{"formula": "(101)-oriented alpha-cristobalite SiO2 with 4.9 Q3 Si-OH surface sites per nm²", "case": "band of the O-H stretch of OH bonded to Si (one mode per cell) at the reacting site before the step O-MoOCl3* + H2O → O-MoOCl2(OH)* + HCl (earlier: MoOCl4 binds at O-H and loses Cl as HCl), 1.6 nm² cell", "xc": "rev-vdW-DF2", "d_avg of the bonds involved in the stretching mode [angstrom]": 0.973}